Calculated properties

According to BEEF-vdW, HfV2N3 [P-6m2] has a cell volume per atom of 9.7 A^3/atom.
At the r²SCAN level, YAg3P [P4mm] (on the lattice of YPt3P) shows a DOS within ~0.2 eV of EF of 0.335 states/eV per atom, an unscreened plasma energy averaged over polarisation directions of 4.523 eV, a free-carrier plasma energy in the ab plane of 4.406 eV, a c-axis Drude plasma frequency of 4.747 eV, a mean ρ0 × λ over crystal directions of 17.00 10⁻¹⁶ Ω m² and a (ρλ)_ab of 16.13 10⁻¹⁶ Ω m².
At the GGA-PBEsol level, tetragonal CHfNNb [#123] shows a Debye temperature (elastic) of 617.0 K.
At the SevenNet-0+D3(BJ) (machine-learned potential) level, In2AlN3 [P3m1] (-1% uniaxial strain along [0001]) shows a cell volume per atom of 13.8 A^3/atom.
At the HSE level, triclinic CsF6GaSn [#1] (uniaxially strained by -3.6% along [001], zero transverse strain) (remark: doubtful: this method may have relaxed the cell to another structure than the given one) shows a theoretical electronic band gap of 5.61 eV.
According to GGA-PBEsol, cubic MnV4W [#216] has a bulk modulus K of 201 GPa.
At the HSE level, rhombohedral Cu5Sn [#155] shows a formation energy from the elements of -0.01 eV atom⁻¹.
At the GGA-PBEsol level, monoclinic Ni3Ti2 [#12] (remark: without LO-TO splitting) shows an ω_max(Γ) of 299 cm-1.
According to GGA-PBEsol, trigonal CaGe2YZn2 [#164] has a ρ_calc of 5.492 g/cm³, an average nearest-neighbour interatomic distance of 2.646 Å, a cell length a of 4.177 Å, a unit-cell parameter c of 8.104 Å and a mean Zn-site bond distance (CN = 3) of 2.416 Å.
According to rSCAN, tetragonal ordered YGa0.5Al0.5 [#123] has a formation energy from the elements of -0.57 eV atom⁻¹.
According to r²SCAN+SOC, Pd8Si3Ge [I4mm] has a cell volume per atom of 14.8 A^3/atom.
According to r²SCAN+rVV10, SrGe2Cl6 [C2/m] has an electron band mass of 0.62 m0.
According to optB86b-vdW, Ni5GaAs [P4/mmm] has a formation energy from the elements of -0.30 eV atom⁻¹.
According to r²SCAN, orthorhombic Al2Au2HfZr [#38] (remark: doubtful: the cell and its end members may not have kept one structure) has a mixing energy relative to ZrAuAl and HfAuAl in the P-6m2 structure of -14.13 meV/atom.
According to r²SCAN, CdBiP [C2] (on the lattice of CdSbP) has a DOS within ~0.2 eV of EF of 0.024 states/eV per atom.
At the optB88-vdW level, tetragonal Nb3Zn2 [#139] shows a formation energy from the elements of 0.05 eV atom⁻¹.